| compound | space group | system | method | remark | result |
|---|---|---|---|---|---|
| surface reaction SiClF* → SiCl* + F* on the Si-terminated IrSi(011) surface (axes b < a < c) | - | - | optB88-vdW//rev-vdW-DF2 | not checked against measurements | ΔE$_{r}$ (each adsorbed species calculated separately) 0.10 eV |
| single adsorbed Ru atom on Ru(0001) surface-alloyed with Ir to 25% of the top layer | - | - | transition-state theory on RPBE with r²SCAN+rVV10's prefactor | not checked against measurements; functionals disagree on its spin; the added element's arrangement is assumed | adatom hop rate per path along the easy diffusion direction at 25 °C 9300 s⁻¹; adatom hop rate per path along the easy diffusion direction at 100 °C 460000 s⁻¹; adatom hop rate per path along the easy diffusion direction at 250 °C 3.9e+07 s⁻¹; adatom hop rate per path along the easy diffusion direction at 400 °C 4.6e+08 s⁻¹ |
| non-crystalline In–Ga–Zn oxide with [In]:[Ga]:[Zn] = 10:1:1 | - | In atom (bonded to 5 O; 3.08 Å from the defect) at an O vacancy (charge +2; the missing O was bonded to 3 In; nearest metals In at 1.7 Å, In at 2.3 Å, In at 2.4 Å, In at 3.1 Å and In at 3.3 Å) | DFT-r2SCAN | not checked against measurements; a learned potential made the glass; includes a lasting rearrangement of the glass; without the cell's charged background, about 0.2 eV higher per unit of positive charge; with the core hole its sign may differ | ΔE$_{B}$(In 1s, initial state) with respect to the pristine-film In average 0.32 eV; initial-state contribution to the In 1s binding energy shift, referenced to the same atom with no defect present 0.28 eV |
| β-trisilicon tetranitride | #176 | Ge-on-Si substitution (Ge$_{\mathrm{Si}}$), charge -1, spin 1/2, about Cs symmetry, nucleus: N with 2 Si at 1.65 to 1.69 Å and 1 Ge at 1.92 Å, 1.92 Å from the atom with the most spin, mean of 2 alike | r²SCAN on HSE06 geometries | this charge is never the stable one; in a test radical the isotropic part was over 25% off the all-electron value | ¹⁴N isotropic hyperfine coupling constant 96.4 MHz; axial part b of the ¹⁴N hyperfine interaction (A∥ = a$_{iso}$ + 2b) 7.30 MHz |
| non-crystalline SiCN hydrogenated to 39 at.% H (cell formula Si$_{36}$N$_{22}$C$_{28}$H$_{54}$) | - | reaction Si-CH3 + H2O → Si-OH + CH4 of one molecule with one Si-CH3 bond, scission of one 1.86 Å bond chosen for its low-lying transition state, with 3 N and 1 C around the attacked silicon and 3 H and 1 Si around the leaving carbon, whose other bonds lie 109°, 112° and 113° from it | rev-vdW-DF2 on r²SCAN+rVV10 geometries | the same calculation in r2SCAN+rVV10 missed its lab check on reaction energies; the glass is a bond-switching model | final-state energy relative to the free reactant molecule and pristine glass (by-product in the gas phase, negative if exoergic) -1.08 eV |
| gaseous NiCl | - | name: nickel monochloride | PBE0-D3(BJ)//ωB97X-D3(BJ) | not checked against measurements; the double hybrid and the other functionals disagree; a ground state's spin is unsure; not a one-electron transition, so may not be a spectrum's first strong band | anion vertical detachment energy 1.60 eV |
| clean Cu(111) | - | reaction [C4H10O3P]* + MoO2Cl2 → Cl* + [C4H10O3P]MoO2Cl* at a full inhibitor layer of butylphosphonic acid (bound by BuPO3H2 → PC4H10O3* + ½ H2; 5.4 per nm²), less one molecule per cell,, surface cell area 1.48 nm² | optB88-vdW//r²SCAN+rVV10 | not checked against measurements; the reference layer relaxed to a lower form; the top may be a constrained point on the way into the layer | transition-state level, with the zero of energy at the separated reactants -0.06 eV |
| decomposition of chemisorbed or physisorbed CH$_{3}$C(CH$_{2}$)OH to surface-bound CH$_{3}$C(CH)OH and H on Ni/Si-terminated NiSi(111) | - | - | harmonic transition-state theory on RPBE//rev-vdW-DF2 | - | log10 of the forward rate constant in s⁻¹ at 200 °C 4.9; log10 of the forward rate constant in s⁻¹ at 300 °C 6.6; log10 of the forward rate constant in s⁻¹ at 400 °C 7.9; common logarithm of the rate constant of the back reaction in s⁻¹ per site, at 300 °C and unit coverages 5.0; log10 of the reactive sticking probability at 300 °C -6.5 |
| [Co(CH$_{2}$N$_{5}$)$_{2}$(H$_{2}$O)$_{4}$] in water | - | octahedral, quartet, ligand bound by 2 ring N; ligand, in any protonation state: 5-aminotetrazolate | ωB97M-V/SMD//B3LYP-D4 with 12 explicit outer waters | - | sum of IAO charges on the outer-shell water molecules -0.08 e |
| MoO$_{2}$Cl$_{2}$* → MoO$_{2}$Cl* + Cl* on Mo(110) precovered with 8.0 Cl/nm² | - | supercell area of 1.12 nm² | harmonic transition-state theory on r²SCAN+rVV10//rev-vdW-DF2 | the same calculation in rev-vdW-DF2 missed its lab check on clean surfaces' barriers; the layer rearranges into a higher form than its reference, and a lower one may exist; may be too fast, as any rise to the separated fragments isn't counted | log10 of the forward rate constant in s⁻¹ at 200 °C 7.3; log10 of the forward rate constant in s⁻¹ at 300 °C 8.2; log10 of the forward rate constant in s⁻¹ at 400 °C 8.9; log10 of the reactive sticking coefficient at 300 °C, neglecting site blocking by the layer 0.0 |
| aqueous cleavage of the Si-Si bond of Si(SiH3)(PH2)(OH)-SiH3 (a cluster model of silicon with phosphorus) by HF | - | 3 additional explicit H₂O, etchant at 1 mol L⁻¹, associative reaction path | ωB97M-V/SMD//B3LYP-D4 | this method missed its lab check | E$_{elec}$(RC) rel. to isolated reactants -28.2 kJ/mol; TS1 electronic energy relative to infinitely separated reactants (Si-F bond forming, 2 H transfers) 4.9 kJ/mol; E$_{elec}$ rel. to isolated reactants (INT, adduct) -11.8 kJ/mol; electronic energy of the second transition state relative to the separated reactants (Si-Si breaks and 2 H transfers) 36.0 kJ/mol; electronic energy of the exit-channel complex relative to the separated-reactant asymptote -138.8 kJ/mol |
| clean AlN(10$\bar{1}$0) | - | surface Al atom (bonded to 3 N, and to F of the adsorbate; 0.1 Å above the adsorbate-free surface's top heavy atom; Al-N 1.88 to 1.95 Å, Al-adsorbate F 1.66 Å; one of 2 alike) beside reacted WF6 (split into F4W (on Al and N) and 2 × F (on Al)), coverage 1.08 × 10¹⁴ cm⁻² | HSE06 ΔSCF on r²SCAN+rVV10 geometries | its lab check passed, but had no case like this; other products may be lower | binding energy offset of the aluminum 2p3/2 photoemission peak from the substrate's own peak 0.63 eV |
| gaseous PCl5⁻ | - | doublet, anion of: phosphorus pentachloride | ωB97X-D3(BJ) | - | stockholder (Hirshfeld) charge on P 0.23 e; least positive Hirshfeld partial charge among the chlorine atoms -0.28 e; highest net charge on an individual chlorine atom from Hirshfeld population analysis -0.12 e; Hirshfeld spin population on the P atom 0.33; minimum Hirshfeld spin population on any Cl atom 0.00; max. Hirshfeld spin on any one Cl atom 0.17 |
| reaction Ru(C6H6)(chd)(g) + SiCl4(g) + H2(g) → RuSi(s) + 2 C6H6(g) + 4 HCl(g) | - | chd: 1,3-cyclohexadiene | ωB97M(2) with measured sublimation enthalpies and rev-vdW-DF2's formation energy of the solid | the same calculation in ωB97M-V missed its lab check | ΔH_298K for the reaction 1.27 eV |
| star-C4 adsorbed on Al/Rh-terminated RhAl(110) | - | star-C4: three bare carbon atoms around a fourth | optB88-vdW//rev-vdW-DF2 | the same calculation in rev-vdW-DF2 missed its lab check | reaction energy of formation from gaseous CH$_{4}$ and gaseous H$_{2}$ 9.95 eV |
| Si-N bond-breaking reaction in wet etching of silicon nitride (modeled as a Si(NHSiH$_{3}$)$_{2}$(OH)-NHSiH$_{3}$ cluster) by aqueous HF$_{2}$⁻ with NH$_{4}$⁺ | - | 3 additional explicit water molecules, 1 M preassociated etchant, associative pathway | LC-ωPBE-D3(BJ)/SMD//B3LYP-D4 | this method missed its lab check; ωB97M-V's Si-N barriers are far below those from measured etch rates | Gibbs free energy barrier at 25 °C (largest rise from the reactants or any preceding minimum) 57.6 kJ/mol; lg(k/s⁻¹) per bond from Eyring theory at 25 °C and c(preassociated etchant) = 1 mol/L 2.7 |
| α-cristobalite SiO$_{2}$(101) surface with 4.9 single silanol groups per nm² | - | O atom (in C2H7HfO3Zn; bonded to Zn and Hf; accepting an H bond from O) of the adsorbed product of the step Hf-O-H* + ZnEt2 → Hf-O-ZnEt* + C2H6 (earlier: HfCl4 binds at O-H and loses Cl as HCl, then H2O replaces the grafted group's Cl with OH, releasing HCl (three times)), coverage 0.61 × 10¹⁴ cm⁻² | PBEsol ΔSCF on r²SCAN+rVV10 geometries | its lab check passed, but had no case like this; the product may have lower forms | binding energy E$_{b}$ of the oxygen 1s level with respect to the vacuum level of the surface without adsorbates (calibrated to one measured line) 536.12 eV; binding energy offset of the oxygen 1s photoemission peak from the substrate's own peak -1.82 eV |
| fluorinated β-Ga$_{2}$O$_{3}$(010) with 11.6×10¹⁴ F/cm² | - | reaction Ga(CH3CN)2* + 3 F* → Ga vacancy + GaF3(CH3CN)2(g) at a top Ga atom (originally bonded to 3 F and 2 O), 1.37 nm² supercell | HSE06-D3(BJ)//r²SCAN+rVV10 | not checked against measurements; a state may be metastable; the surface is metastable, as it has a lower form | energy change on desorption of the etch product 4.61 eV |
| an isolated pair of neutral Br and Ba atoms | - | lowest electronic state found, relative to the separate atoms | scalar-relativistic ωB97M-V | not checked against measurements | E$_{int}$ at R = 1.3 Å 82.15 eV; E$_{int}$ at R = 1.4 Å 57.37 eV; E$_{int}$ at R = 1.5 Å 39.92 eV; E$_{int}$ at R = 1.6 Å 27.27 eV; E$_{int}$ at R = 1.8 Å 11.80 eV; E$_{int}$ at R = 2 Å 3.651 eV |
| wurtzite Al0.83Sc0.17N with Y on 2.08% of the cation sites | - | stress-free, one quasi-random Al39Sc8YN48 cell, single domain | DFT-HSE06 | not checked against measurements | piezoelectric coefficient e$_{33}$ 1.97 C/m²; piezoelectric coefficient e$_{31}$ -0.67 C/m²; piezoelectric coefficient e$_{15}$ -0.31 C/m²; effective piezoelectric stress coefficient e$_{31}$,f of a clamped film -1.57 C/m² |
| alpha-aluminium oxide | #167 | C-on-Al substitution complexed with an O vacancy (C$_{\mathrm{Al}}$–V$_{\mathrm{O}}$), energetically preferred configuration in each charge state | DFT-r2SCAN | not checked against measurements | relaxation volume in charge state +1 with the Fermi level at the valence band maximum 1.3 Å³; Ω$_{rel}$ for q = +1 with E$_{F}$ at the conduction-band minimum 9.3 Å³; strain derivative of the defect formation energy, dE_f/dε, for biaxial tension in the (001) plane, q = +1, E$_{F}$ at the VBM 161 meV/%; strain derivative of the defect formation energy for uniaxial stress along [100] (tensile strain positive), charge state +1, E$_{F}$ at the VBM, minimum over defect orientations 38 meV/%; maximum strain derivative of the defect formation energy over orientations, uniaxial tension along [100], charge state +1, Fermi level at the VBM 69 meV/% |
| Cl in place of one Ni atom 4.0 Å below the ferromagnetic Ni(111) surface | - | - | RPBE on rescaled rev-vdW-DF2 geometries | the same calculation in rev-vdW-DF2 missed its lab check on pure metals | energy to replace nickel with chlorine, using ferromagnetic solid nickel and gas-phase HCl minus ½ H$_{2}$ as reservoirs 3.48 eV |
| monoclinic hafnium dioxide | #14 | Se-on-O substitution (Se$_{\mathrm{O}}$), on O bonded to 4 Hf at 2.20 Å on average, magnetization 0 μB per cell at charge +6 and 1 μB per cell at charge +5, not the lowest-energy form at charge +6 | DFT-r2SCAN | it has rearranged away from the named sites; one charge is never the lowest (negative U); an unsure charge correction; one charge would lose its carrier to a band; such values missed their lab check | ΔE$_{rel}$ at q = +5, initial geometry q = +6 3.01 eV |
| gas-phase reaction Co(EtCp)2 → Co(EtCp)(CH3) + cyclo[C(CH2)CHCHCHCH] | - | - | rev-vdW-DF2//PBE0-D3(BJ) | not checked against measurements; a ground state's spin is unsure | 298 K enthalpy of reaction 339.9 kJ/mol |